Task: estimate the DFT-r2SCAN result for O12 U1 Y6 in R-3.
Answer: energy above the convex hull 0.0 meV per atom, E_coh 7.22 eV atom⁻¹, mass per unit volume 5.98 g/cm3 and E_form (SOC) -3.848 eV atom⁻¹

Q: What does r2SCAN+rVV10 give for C14H12BrNO in P21?
A: The mean Bader atomic volume of carbon is 10.1 Å³, the mean Bader atomic volume of hydrogen is 6.3 Å³, the mean Bader atomic volume of oxygen is 14.0 Å³, the mean Bader atomic volume of nitrogen is 13.9 Å³ and the mean Bader atomic volume of bromine is 34.4 Å³.

Task: estimate the DFT-r2SCAN result for HfNb5 in Cmmm.
Answer: L* 78, CIE 1976 a* coordinate 5, CIE b* 2 and CIELAB chroma C* 5

Q: What does DFT-r2SCAN give for In5 Pd3 Sc2 in Cmc21?
A: The average Sc Bader charge is 1.56 e, the average Pd Bader charge is -1.20 e and the average In Bader charge is 0.10 e.

Task: estimate the DFT-r2SCAN result for B1 Cu2 S3 in Cc.
Answer: mean Bader atomic volume of copper 12.6 Å³, mean Bader atomic volume of boron 4.0 Å³ and mean Bader atomic volume of sulfur 20.6 Å³

Q: What does DFT-r2SCAN give for Rh1 Sr1 Zn11 in C2/m?
A: The C44 is 67.3 GPa, the C55 is 32.3 GPa, the C66 is 13.6 GPa, the C15 is 1.7 GPa, the C25 is 2.8 GPa and the C35 is -5.9 GPa.

Q: What does DFT-r2SCAN give for half-Heusler NbCoSb in F-43m?
A: The minimum Co–Sb interatomic distance is 2.58 angstrom and the minimum Nb–Co interatomic distance is 2.58 angstrom.

Q: What does DFT-r2SCAN give for La4PtSn8 in Pmm2?
A: The La 5d partial density of states at the Fermi level per eV per La atom is 0.42, the La 4f partial density of states at the Fermi level per eV per La atom is 0.064, the Pt 5d partial density of states at the Fermi level per eV per Pt atom is 0.18, the Sn 5s partial density of states at the Fermi level per eV per Sn atom is 0.024 and the Sn 5p partial density of states at the Fermi level per eV per Sn atom is 0.28.

Task: estimate the r2SCAN+rVV10 result for Cl6 Li1 U1 in C2.
Answer: electron effective mass me* at 8° to [101] 3.2 m0, effective mass of electrons along the crystallographic b axis 10 m0 and electron effective mass me* at 8° to [10−1] 45 m0

Task: estimate the DFT-r2SCAN result for Ag5 Sn3 in Cmcm.
Answer: unscreened plasma energy of the conduction electrons 5.19 eV, lowest unscreened intraband plasma energy over electric-field directions 5.07 eV, energy of the lowest-lying plasmon 11.35 eV, plasmonic figure of merit −ε′/ε″ at 633 nm 0.85, total solar absorptance of an opaque surface 23 % and visible transmittance T_vis at a film thickness of 10 nm 19 %

Task: estimate the DFT-r2SCAN result for Al1 Sc4 Zr1 in Cmmm.
Answer: volume per atom 22.5 Å³ per atom

Task: estimate the DFT-r2SCAN result for ScIr2Zn in P4/mmm.
Answer: DOS at the Fermi level (SOC included) 0.63 per eV per atom and E_coh (SOC) 5.22 eV atom⁻¹